First-principles data

With GGA-PBEsol, we obtain for the PdNiSi2 (100) surface (Pmn2_1, orthorhombic) (11.9 Å film) a surface formation energy of 1.8 J/m².